Computed values

α-cristobalite SiO2(101) surface with 4.9 single silanol groups/nm², reaction O-Si(OEt)3* + N2H4 → O-Si(OEt)2(NHNH2)* + EtOH (co-reactant's ligand exchange; following O-H* + Si(OEt)4 → O-Si(OEt)3* + EtOH; the grafted Si is bonded to one O of the surface), in-plane supercell area of 1.63 nm² by transition-state theory on HSE06-D3(BJ)//r2SCAN+rVV10 (remark: r2SCAN+rVV10 missed its lab check on barriers; a higher saddle may lie on the way) → log10 surface reaction rate constant (s⁻¹, from the adsorbed state, 300 °C) -0.4, log10 surface reaction rate constant (s⁻¹, from the adsorbed state, 400 °C) 1.3